Simulation summary

Formula & Space group & Theory & Calculated lowest direct bandgap [eV] \\
\hline
YGaInN₃ (yttrium gallium indium nitride) & P3m1, no. 156 & hybrid DFT (HSE06) & 2.548 \\